Computed values

Calculations on the reaction C3H9OSi* + H2O → C3H10OSi + OH* at a full inhibitor layer of hexamethyldisilazane (bound by SiMe3(NHSiMe3) + H* → SiC3H9* + SiC3H11N; 2.5 per nm²) on amorphous HfO<sub>2</sub> with 6.7 OH/nm² (1.19 nm² of surface per supercell) with r²SCAN+rVV10 (remark: one patch of a glass that a learned potential made) yield a length of the new O-Hf bond in the product of 1.95 Å.